First-principles data

DFT-r2SCAN gives Ce2N2Te (No. 139) a B/G of 2.05, a P-wave velocity VP of 4.31 km s⁻¹, a shear sound velocity of 2.34 km s⁻¹, an average sound velocity of 2.61 km s⁻¹, a Debye characteristic temperature of 285 K and a minimum lattice contribution to the thermal conductivity of 0.67 W/(m·K).

DFT-r2SCAN gives Nb2Fe3Pt (P63/mmc) a spectral width of the indefinite-permittivity range of 0.00 eV and a mean imaginary part of the interband dielectric function from 800 to 2500 nm of 63.